DFT-LDA predicts that Fe1 Mn3 Ni5 Pd1 in Pmm2 (remark: doubtful: it includes the strain energy of another functional's geometry) has a formation energy referenced to the Pmmm phases of Fe₄PdNi₅ and Mn₄PdNi₅ of 5.091 meV/atom.
GGA-PBEsol predicts that Fe3 Mn1 Ni5 Pd1 in Pmm2 (remark: doubtful: the cell and its end members may not have kept one structure) has a formation energy referenced to the Pmmm phases of Fe₄PdNi₅ and Mn₄PdNi₅ of 14.98 meV/atom.